| formula | symmetry | functional | theoretical bandgap energy [eV] |
|---|---|---|---|
| MoF4 | P1 | HSE06 hybrid DFT | 3.0 |